First-principles data

Crystal  Space group  System  Theory  Result
Ti₃MoPt (001)  Cmcm, No. 63  4.4 Å film  r²SCAN+SOC  workfunction 4.3 eV
SrCaSi  P31m, No. 157  Si-site Zn (next to 6 Ca and 3 Sr), 1 in 9  HSE06  M_tot per cell 4 μ_B; maximum site-projected spin moment 0.163 μ_B
LaGa₂Ge₂ (112̄0)  P3̄m1, No. 164  6.6 Å film  HSE06  workfunction 3.6 eV
Ga2AlBAs4  R3m  -  r²SCAN+D4  calculated Eg (direct) 0.403 eV